Q: What does r²SCAN + SOC give for ZrBaSe3 (Pm-3m, no. 221)?
A: The k-linear conduction-band spin-splitting coefficient is 0.00 eV Å.

Q: What does DFT-r2SCAN give for V6Ta7 (R-3m, no. 166)?
A: The Ta 5d PDOS at E_F (states/eV/Ta atom) is 0.76 and the V 3d PDOS at E_F (states/eV/V atom) is 1.03.

Q: What does DFT-r2SCAN give for ordered ScHf0.5Zr0.5 (R3m, no. 160)?
A: The abs. cross section per particle volume (small sphere in water, 400–700 nm) is 18 μm²/μm³ and the abs. cross section per particle volume (small sphere in water, 700–1350 nm) is 5.2 μm²/μm³.

Q: What does DFT-r2SCAN give for AuSc2Si3 (Fmmm, no. 69)?
A: The second-order elastic constant C11 is 139 GPa, the second-order elastic constant C12 is 51.5 GPa, the second-order elastic constant C13 is 51.5 GPa, the second-order elastic constant C22 is 250 GPa, the second-order elastic constant C23 is 127 GPa and the second-order elastic constant C33 is 251 GPa.